Simulation summary

Task: estimate the r2SCAN ΔSCF on r2SCAN+rVV10 geometries result for a surface Si atom (bonded to 4 O, and to N of the adsorbate; 1.4 Å below the adsorbate-free surface's top heavy atom) beside intact adsorbed SiMe3(NHSiMe3) on dried a-SiO2 slab with a free OH coverage of 1.4 nm⁻² and strained Si exposed at the surface (coverage 0.69 per nm²) (remark: its lab check passed, but had no case like this; one small patch, and a learned potential made the glass; the surface is metastable, as it has a lower form).
Answer: core-level Si 2p3/2 binding energy (from the vacuum level of the adsorbate-free surface, calibrated to one measured line) 109.08 eV, core-level Si 2p3/2 binding-energy shift (relative to the substrate's own line) 0.27 eV, initial-state part of the Si 2p3/2 shift (relative to the substrate's own line) 0.70 eV and final-state (screening) part of the Si 2p3/2 shift (relative to the substrate's own line) -0.43 eV

Q: What does RPBE//rev-vdW-DF2 give for the Si-terminated (021) surface of C49-TiSi2 (indexed with a < c < b) with a layer of adsorbed Br atoms (1.36 nm² cell) (remark: not checked against measurements; at best metastable in rev-vdW-DF2; may be far too high, as forms that rebuild the surface were set aside)?
A: The mean formation energy per adsorbate (11.1 per nm², against Br2(g)) is -0.76 eV.

Q: What does HSE06-D3(BJ)//r2SCAN+rVV10 give for the etch step *Ga + *OH + HCl(g) → *Ga-Cl + H2O(g) (HCl turning OH into H2O) on (10-10)-oriented GaN with one Ga–OH bond per surface Ga and one N–H bond per surface N (0.99 nm² cell) (remark: not checked against measurements; a higher saddle may lie on the way; the saddle covers only a later part of the step; the saddle covers only part of the step)?
A: The reverse barrier (from the adsorbed products) is 0.56 eV.

Task: estimate the DFT (r2SCAN) result for Co migration by the vacancy mechanism in Ti5Si3 (P63/mcm) (on Ti's site, paired with a vacancy of Ti).
Answer: magnetic moment of Co (at the transition state) 1.37 μB, relaxation volume (at the transition state) -5.7 Å³, shortest Co-Si distance (at the transition state) 2.50 Å and shortest Co-Ti distance (at the transition state) 2.53 Å

Task: estimate the hybrid DFT (HSE06) result for polar orthorhombic HfO2 (space group 29) with cation-site La at 12.5% and compensating O vacancies on 3.12% of the O sublattice (stress-free, one quasi-random Hf28La4O62 cell) (remark: not checked against measurements; the polar phase is strongly distorted).
Answer: mean optical permittivity 4.35

Q: What does r2SCAN-D4//ωB97X-D3(BJ) give for the gas-phase ion-pair formation e⁻ + CuF(vtms) → CuF⁻ + SiMe3(vinyl)⁺ + e⁻ (vtms: vinyltrimethylsilane) (remark: not checked against measurements)?
A: The thermochemical threshold energy at 0 K is 9.69 eV.

Task: estimate the LAK on r2SCAN geometries result for Be-doped GaN (P63mc, 6.25% of Ga sites substituted, 2.7×10²¹ cm⁻³) (periodic array of neutral dopants, at the undoped r2SCAN lattice, no spin-orbit coupling) (remark: not checked against measurements).
Answer: Fermi level below the valence band edge (undoped host with as many holes in jellium) 0.264 eV

Q: What does LAK on r2SCAN geometries give for an In atom (neighbours O at 2.01, 2.05, 2.08, 2.30 and 2.34 Å; nearest metal Ga at 3.14 Å; 4.95 Å from the defect) at an O vacancy holding two H (charge +1; as two H on metals; the missing O was bonded to 1 Ga and 2 Zn; nearest metals Zn at 1.7 Å, Zn at 2.6 Å, Ga at 3.5 Å, Zn at 3.5 Å and Zn at 3.5 Å) in a-InGaZnO4 (remark: a learned potential made the glass; this form is never the stable one in HSE06)?
A: The net s spin on the atom (in its PAW sphere) is 0.001 electrons, the net p spin on the atom (in its PAW sphere) is 0.001 electrons and the net d spin on the atom (in its PAW sphere) is 0.000 electrons.